crystal	symmetry	case	theory	remark	result
TiSi	Pnma, no. 62	Ni(Si) defect, chemical-potential range limited by precipitation of the pure elements or by vacancies forming spontaneously, without other compounds as competing phases	r2SCAN meta-GGA	not checked against measurements	solution energy (Ti-rich, Ni from bulk Ni) -0.73 eV; solution energy (Si-rich, Ni from bulk Ni) 0.88 eV
F/NH-terminated β-Si3N4(0001) (6.0 F/nm², 6.0 NH/nm²)	-	etch step (*N)2SiF2 + Cl(g) → (*N)SiClF2 + *N• (Cl• breaking the Si-N back bond, from the Si side; once the site has reacted with 1 HF; the site also has a dative bond to *NH2), 1.50 nm² surface cell	r2SCAN+rVV10	other bonds change too; without the halogen atom's spin-orbit coupling	zero-point correction to the reaction energy (from the separated reactants to the product) -0.04 eV
3C-SiC	F-43m, no. 216	K(Si) defect, charge state +1, 2 unpaired electrons	PBEsol (partly with r2SCAN force constants) + T-matrix	not checked against measurements; the defect's scattering is probably a little low; a charged defect's resonance can depend on the cell's size; leaves out scattering by the defect's spin or reorientation	lowest resonant phonon-scattering frequency (sharp or broad, from the scattering phase shifts) 3.2 THz
capacitor stack at 0 V (film: wurtzite Al0.86Sc0.14N (0001), both electrodes: Co (0001))	-	8 cation planes thick, ordered alloy with zigzag chains of the rarer cation, hcp Co strained to fit the film, abrupt single-domain model, planes counted from the interface that the polarization points away from	r2SCAN+rVV10	not checked against measurements; an electrode reconstructed	density of states at the Fermi level in cation plane 7 0.0053 per eV per cation; density of states at the Fermi level in cation plane 8 0.024 per eV per cation
polar o-phase (Pca21) HfO2 (001) film with 2 layers of metal ions and vacuum on both sides	-	c as the polar axis, 1 O²⁻ taken from the negative surface and placed on the positive one per 1×2 cell of area 52 Å², polarity that of the as-cut slab	r2SCAN+rVV10	not checked against measurements; the film left that phase as it relaxed, and what it became depends on the search; rough, as the bare film leaves this phase	energy change from the bare film (per pair of charges put on the faces, negative if favorable) -0.935 eV
reaction Ru(C6H6)(chd)* → Ru(C6H6)* + chd* on Ru(10-15) precovered with 5.9 CO per nm²	-	1.69 nm² cell, chd: 1,3-cyclohexadiene	harmonic transition-state theory on optB88-vdW//rev-vdW-DF2	the same calculation in rev-vdW-DF2 missed its lab check on clean surfaces' barriers; an adsorbate's ring lies on the surface, and has nearly left its metal; the barrier may be too high, as the path starts above the reactants' lowest state; DFT didn't follow the whole path; may be too fast, as any rise to the separated fragments isn't counted	log10 of the forward rate constant in s⁻¹ (200 °C) -7.2; log10 of the forward rate constant in s⁻¹ (300 °C) -3.6; log10 of the forward rate constant in s⁻¹ (400 °C) -1.1
the reaction AlH(CH3)2Cl* + Cu* → AlH(CH3)Cl* + Cu(CH3)* on Al/Cu-terminated θ-CuAl2(101)	-	-	rev-vdW-DF2	the saddle is only one stage's, and another may be higher; the barrier may be far too high, as the path may not begin at the reactant's lowest pose; DFT didn't follow the whole path	Al-C distance in the transition state (breaking bond) 2.77 Å; C-Cu distance in the transition state (forming bond) 2.04 Å; magnitude of the transition state's imaginary frequency (rigid slab) 138 cm-1; net Bader charge on the adsorbate in the transition state -1.62 e; zero-point correction to the forward barrier 0.02 eV
HfZrO4	Pc	Mg on Hf's site next to W on Hf's site, polar orthorhombic phase, Hf and Zr in alternate (001) planes, charge +1, spin 1/2, about C1 symmetry, nucleus: W with 7 O at 1.77 to 2.27 Å, part of the defect, 3.77 Å from the atom with the most spin	r2SCAN on HSE06 geometries	-	net spin on the atom (in its Voronoi cell) 0.000 electrons
a single Zn adatom on W(110)	-	-	r2SCAN+rVV10	-	distance to the nearest W atom (at the easiest hop's saddle) 2.59 Å; height above the clean surface's outermost atom (at the easiest hop's saddle) 2.17 Å; Bader charge (at the easiest hop's saddle) 0.02 e; magnitude of its Hirshfeld spin moment (at the easiest hop's saddle) 0.00 μB
SiBCN (amorphous, 8 at% H, model formula Si28B24N54C8H10)	-	reaction Si-C + CH3OH → Si-OCH3 + H-C of one molecule with one Si-C bond, one typical bond, r = 1.9 Å, θ(Si–C–X) = 99°/107°/119°, nearest neighbors of attacked Si: 3 N and 1 C, of leaving C: 2 B and 2 Si	PBE0-D3(BJ) on r2SCAN+rVV10 geometries	barely checked against measurements; the glass is a bond-switching model; other bonds change too; this glass's gap and easiest reactions may be those of defects; probably about 0.2 eV too low, to judge by coupled cluster on molecules; the highest of 2 saddles	transition-state energy (relative to the free gas and the empty glass) 5.86 eV
MoN	Pnma	S trapped at a vacancy of Mo	RPBE on rescaled r2SCAN geometries	not checked against measurements; the small cell strains the interstitial, raising its energy	log10 of the vacancies per host atom needed to trap half of the S (100 °C) -17.3; log10 of the vacancies per host atom needed to trap half of the S (400 °C) -9.8; log10 of the vacancies per host atom needed to trap half of the S (800 °C) -6.2
transition state for O diffusion into Al/Co-terminated CoAl(110)	-	weakest-bound atom of a 4.4 atoms/nm² O adlayer (3 per supercell), between its preferred adsorption site and its preferred subsurface site in the top 2.15 Å, others still adsorbed	rev-vdW-DF2	the saddle leads to a state with another adatom moved	height of O above the clean surface's top atoms -0.51 Å; distance from O to the nearest Co 1.85 Å; distance from O to the nearest Al 1.86 Å; distance from O to the nearest other O of the layer 2.44 Å; Bader charge of O -1.42 e